Compound & Symmetry & Method & Remark & Result \\
\hline
Al$_5$InAs$_4$P$_2$ & P3m1, No. 156 & DFT-PBEsol & without LO-TO splitting & maximum zone-center phonon frequency (no LO-TO splitting) 440 cm-1 \\
NiV$_5$ & Cmmm, No. 65 & DFT-HSE06 & - & V/N 13 Å³/atom \\